Simulation summary

Ge$_{11}$Sn (space group Cm, No. 8) was studied in revTPSS (remark: doubtful: it includes the strain energy of another functional's geometry), where its E$_{form}$ equals 0.02 eV per atom.